monoclinic As2Te3 in C2/m; rev-vdW-DF2; calculated band gap 0.0 eV; vs experiment: As2Te3 (monoclinic, C2/m): band gap = 1.0 eV (0 K)